Calculated properties

At the MS0 level, Fr2Rb6TeSe3 (Fmm2) shows a volume of 48.4 Å³/atom.